Ag15PbCdIn15Se16S16 in C2, no. 5 (non-spin-polarized) was studied in HSEsol, where its crystal density equals 5.49 g cm⁻³. Within r2SCAN, barium tritelluride (BaTe3) in P-421m, no. 113 is found to have a crystal density of 5.97 g cm⁻³, a decomposition energy (negative if stable) of 6 meV per atom and a cohesive energy of the solid of 3.27 eV per atom. Within r2SCAN, Cu5Al in P-62m, no. 189 is found to have a crystal density of 8.09 g cm⁻³, a decomposition energy (negative if stable) of -2 meV per atom, a cohesive energy of the solid of 3.98 eV per atom and a N(E_F) of 0.27 per eV per atom. Within r2SCAN, SrZn2As2 in P-3m1 is found to have a crystal density of 5.47 g cm⁻³, a decomposition energy (negative if stable) of -91 meV per atom and a cohesive energy of the solid of 2.91 eV per atom. Li2Mg3Cl8 in C2/m, no. 12 was studied in r²SCAN+rVV10, where its crystal density equals 2.29 g cm⁻³, its decomposition energy (negative if stable) equals 12 meV per atom and its cohesive energy of the solid equals 3.66 eV per atom. ZrPdGa2 in Cmcm, no. 63 was studied in r2SCAN, where its crystal density equals 8.37 g cm⁻³, its decomposition energy (negative if stable) equals 11 meV per atom, its cohesive energy of the solid equals 4.58 eV per atom and its N(E_F) equals 0.47 per eV per atom. RbAg2In3 in Cmcm, no. 63 was studied in r2SCAN, where its crystal density equals 6.65 g cm⁻³, its decomposition energy (negative if stable) equals 20 meV per atom, its cohesive energy of the solid equals 2.43 eV per atom and its N(E_F) equals 0.46 per eV per atom. Within r²SCAN+rVV10, BaBi2 in P21/m, no. 11 is found to have a crystal density of 8.20 g cm⁻³, a decomposition energy (negative if stable) of -19 meV per atom, a cohesive energy of the solid of 3.24 eV per atom and a N(E_F) of 0.12 per eV per atom. Mg6HfO8 in Fm-3m, no. 225 was studied in r2SCAN, where its crystal density equals 4.79 g cm⁻³, its decomposition energy (negative if stable) equals 120 meV per atom and its cohesive energy of the solid equals 5.64 eV per atom. Within r²SCAN+rVV10, orthorhombic dicesium molybdate is found to have a crystal density of 4.53 g cm⁻³, a decomposition energy (negative if stable) of -152 meV per atom and a cohesive energy of the solid of 5.03 eV per atom. When it is measured, the density is 4.38 g/cm³ (orthorhombic, 298 K). Within r2SCAN, Zn2HfO4 in P4122, no. 91 is found to have a crystal density of 7.56 g cm⁻³, a decomposition energy (negative if stable) of 77 meV per atom and a cohesive energy of the solid of 5.44 eV per atom. Ag3SbS4 in Pmn21, no. 31 was studied in r2SCAN, where its crystal density equals 4.91 g cm⁻³, its decomposition energy (negative if stable) equals 11 meV per atom and its cohesive energy of the solid equals 3.04 eV per atom. Within r2SCAN, magnesium thiochromite (MgCr2S4) in C2/m, no. 12 is found to have a crystal density of 3.43 g cm⁻³, a decomposition energy (negative if stable) of 20 meV per atom and a cohesive energy of the solid of 4.15 eV per atom. Ba2CdS3 in Pnma, no. 62 was studied in r²SCAN+rVV10, where its crystal density equals 4.79 g cm⁻³, its decomposition energy (negative if stable) equals -28 meV per atom and its cohesive energy of the solid equals 4.42 eV per atom. Within r2SCAN, MnNi3Ga in C2/c, no. 15 is found to have a crystal density of 8.61 g cm⁻³, a decomposition energy (negative if stable) of 51 meV per atom, a cohesive energy of the solid of 4.28 eV per atom and a N(E_F) of 0.53 per eV per atom. Within LDA, ilmenite-type sodium niobium oxide is found to have a crystal density of 4.45 g cm⁻³ and a decomposition energy (negative if stable) of 15 meV per atom. Experiment gives NaNbO3 (orthorhombic, Pbcm) a density of 4.55 g/cm³. Within r2SCAN, FeZn in P4/nmm, no. 129 is found to have a crystal density of 7.87 g cm⁻³, a decomposition energy (negative if stable) of 49 meV per atom, a cohesive energy of the solid of 3.04 eV per atom and a N(E_F) of 0.46 per eV per atom. carbon dioxide (CO2) in Pa-3, no. 205 (non-spin-polarized) was studied in r²SCAN+rVV10, where its crystal density equals 1.81 g cm⁻³ and its cohesive energy of the solid equals 5.85 eV per atom. As measured, CO2 (solid, Pa-3) has a density of 1.56 g/cm³ (solid). Within r2SCAN, La3Si in Pnma, no. 62 is found to have a crystal density of 5.61 g cm⁻³, a decomposition energy (negative if stable) of 1 meV per atom, a cohesive energy of the solid of 4.56 eV per atom and a N(E_F) of 0.62 per eV per atom. Within r²SCAN+U, Ni4TiGeO8 in Cm, no. 8 is found to have a crystal density of 5.54 g cm⁻³ and a decomposition energy (negative if stable) of 85 meV per atom. Within r2SCAN, CoIrBe2 in Fm-3m, no. 225 is found to have a crystal density of 11.15 g cm⁻³, a decomposition energy (negative if stable) of 40 meV per atom, a cohesive energy of the solid of 5.28 eV per atom and a N(E_F) of 0.26 per eV per atom. Within r²SCAN+rVV10, Cu2HgSnSe2S2 in C2 is found to have a crystal density of 6.14 g cm⁻³, a decomposition energy (negative if stable) of 26 meV per atom and a cohesive energy of the solid of 3.34 eV per atom. Within r2SCAN, WRu4Ga3 in R-3m, no. 166 is found to have a crystal density of 11.95 g cm⁻³, a decomposition energy (negative if stable) of -69 meV per atom, a cohesive energy of the solid of 5.55 eV per atom and a N(E_F) of 0.31 per eV per atom. Within rev-vdW-DF2, hafnium tritelluride (HfTe3) in P21/m, no. 11 is found to have a crystal density of 8.10 g cm⁻³, a decomposition energy (negative if stable) of -6 meV per atom and a N(E_F) of 0.33 per eV per atom.